Calculated properties

Task: estimate the HSE result for V_Al[0] in tetragonal La₂Rh₄AlGe₃ [#115] (vs. pure elements, 40 atoms/cell) (remark: doubtful: it includes the strain energy of another functional's geometry).
Answer: formation enthalpy 1.86 eV

Q: What does HSE give for a neutral S vacancy (next to 1 Ta and 2 W) in a sheet of Ta2W2MoS10 (30-atom cell, from the pure elements) (remark: doubtful: it includes the strain energy of another functional's geometry)?
A: The formation enthalpy is 3.38 eV.

Task: estimate the r²SCAN result for orthorhombic Mn₂FePtNi₄ [#65].
Answer: calculated density 10.11 g/cm3, mean nearest-neighbour distance 2.535 angstrom, unit-cell parameter a 5.340 angstrom, lattice parameter b 10.63 angstrom, c 3.446 angstrom and average bond length from Mn to its 12 closest atoms 2.595 angstrom

Q: What does HISS give for the (100) surface of ScRuPtSn [I-4m2] (4.3 Å film)?
A: The N(E) within ~0.2 eV of EF is 0.243 states/eV per atom.

Task: estimate the HSE12 result for the (0 1 0) face of monoclinic La₃Ni₄Si₂ [#12] (8.0 Å slab).
Answer: computed Eg 0.00 eV

Q: What does revTPSS give for hexagonal TaNbCN [#186]?
A: The N(E) within ~0.4 eV of EF is 0.311 states/eV per atom.

Task: estimate the SCAN result for a neutral Se interstitial in K2PbZrSe4 [P2/m] (32-atom cell).
Answer: computed widest gap in the density of states around EF 0.987 eV and computed highest occupied to lowest unoccupied eigenvalue gap 0.987 eV

Task: estimate the revTPSS result for tetragonal silver gallate (AgGaO₂) [#122].
Answer: N(E) within ~0.4 eV of EF 0.390 states/eV per atom

Q: What does HSE give for the (1 1 0) face of tetragonal RhNi₃Al₄ [#123] (8.2 Å slab)?
A: The E_vac − EF is 4.80 eV.

Q: What does PBEsol+SOC give for the (112̄0) face of rhombohedral Mg₂STe [#160] (6.4 Å slab)?
A: The conduction band minimum below the vacuum level is 3.25 eV.

Task: estimate the MS-B86bl result for monoclinic Zr₅P₂Se₄ [#12].
Answer: N(E) within ~0.4 eV of EF 0.325 states/eV per atom

Task: estimate the GGA-PBEsol result for Cu_Ni in cubic LiZrNiIn [#216] (1 of 8 replaced) (remark: doubtful).
Answer: net spin magnetic moment per cell 0.204 Bohr magnetons and maximum spin magnetic moment on a single atom 0.019 Bohr magnetons

Q: What does r²SCAN give for TaVGa [Imma]?
A: The unit-cell parameter a is 4.941 angstrom, the lattice parameter b is 5.054 angstrom, the c is 7.252 angstrom, the calculated density is 11.06 g/cm3, the mean nearest-neighbour distance is 2.639 angstrom and the average bond length from Ga to its 6 closest atoms is 2.530 angstrom.

Q: What does r²SCAN+rVV10 give for cubic NiSeS [#198]?
A: The N(E) within ~0.4 eV of EF is 0.687 states/eV per atom.

Q: What does r²SCAN give for tetragonal SmCuSb₂ [#129]?
A: The cell volume per atom is 24.3 Å³/atom.

Task: estimate the r²SCAN result for a neutral Ag vacancy in AgZn4 [I4/mmm] (25-atom cell, Ag-rich).
Answer: formation enthalpy 0.44 eV

Task: estimate the GGA-PBEsol result for the (1 1 0) face of cubic Ba₂As [#225] (10.9 Å slab).
Answer: N(E) within ~0.2 eV of EF 0.788 states/eV per atom

Task: estimate the GGA-PBEsol result for Ga_Al in orthorhombic Al₂MnWO₈ [#65] (1 of 4 replaced).
Answer: substitution energy E_sub 2.97 eV

Task: estimate the r²SCAN result for La_Ba (14-fold site) in hexagonal Ba₅Bi₃ [#193] (1 of 20 replaced).
Answer: N(E) within ~0.4 eV of EF 0.502 states/eV per atom

Task: estimate the r²SCAN result for triclinic ZnCdAs₂O₇ [#1] (remark: doubtful: the cell and its end members may not have kept one structure).
Answer: ΔH_mix relative to Zn₂As₂O₇ (P1̄) and Cd₂As₂O₇ (P1̄) -3.458 meV per atom

Task: estimate the MS0 result for the (0 1 0) face of monoclinic In₂PSb [#11] (11.0 Å slab).
Answer: E_vac − EF 4.24 eV

Task: estimate the LDA result for the (001) surface of Ti3VC3 [Cmcm] (4.3 Å film).
Answer: N(E) within ~0.2 eV of EF 0.416 states/eV per atom

Q: What does r²SCAN give for the (1 0 0) face of orthorhombic YGe₃ [#63] (8.0 Å slab)?
A: The surface formation energy is 1.17 J m⁻².

Q: What does HSE give for Mo_Cu in cubic tricopper nitride (1 of 24 replaced) (remark: doubtful: differences from other cells or methods may come from unequal k-meshes, smearings or other settings)?
A: The maximum spin magnetic moment on a single atom is 0.536 Bohr magnetons.

Task: estimate the r²SCAN+D3(BJ) result for the (112̄0) face of hexagonal V₄ZnAlC₂ [#187] (7.2 Å slab).
Answer: computed Eg 0.00 eV

Q: What does GGA-PBEsol give for tetragonal Sn₅As₄P [#139] (remark: without LO-TO splitting)?
A: The top zone-centre optical mode is 222 cm^-1.

Q: What does HSE06+D3 give for CdPSe2S [C2/m]?
A: The effective mass of electrons is 0.24 m0.

Task: estimate the HISS+SOC result for the (1 0 0) face of orthorhombic TaPd₂ [#71] (4.3 Å slab).
Answer: computed Eg 0.00 eV

Task: estimate the r²SCAN+rVV10 result for hexagonal calcium iridate (CaIrO₃) [#182].
Answer: N(E) within ~0.4 eV of EF 0.454 states/eV per atom

Task: estimate the r²SCAN+D4 result for In_Yb[0] in cubic YbCu₄In [#216] (vs. pure elements, 24 atoms/cell) (remark: doubtful: it includes the strain energy of another functional's geometry).
Answer: formation enthalpy 1.81 eV

Task: estimate the CAM-B3LYP result for NaRa2O6At [Fm-3m] (remark: doubtful).
Answer: computed widest gap in the density of states around EF 5.519 eV

Task: estimate the r²SCAN+SOC result for Sb_P (5-fold site) in tetragonal La₂Ir₄CuP₃ [#115] (1 of 9 replaced) (remark: doubtful: it includes the strain energy of another functional's geometry).
Answer: substitution energy E_sub 1.15 eV